Formula	Symmetry	Case	Method	Remark	Result
antiperovskite Ca3GeN	-	Pb_Ge, on 1 of 8 sublattice sites	SevenNet-0 (machine-learned potential)	-	substitution energy E_sub -0.01 eV
Ba3ScTi2O9	No. 164	-	DFT-LDA	doubtful	V/N 12.8 A^3/atom
cubic Laves phase YbFe2	Fd-3m	neutral Yb vacancy, 24-atom cell	LAK	4f moments left out	spin polarization P close to the Fermi level -70.35 %; net spin magnetic moment per cell 38.8 Bohr magnetons; max. atomic spin moment m_s 2.799 Bohr magnetons
Ti2Rh	No. 139	Ta_Ti, on 1 of 18 sublattice sites	MS-PBEl	doubtful: it includes the strain energy of another functional's geometry	substitution energy E_sub 0.43 eV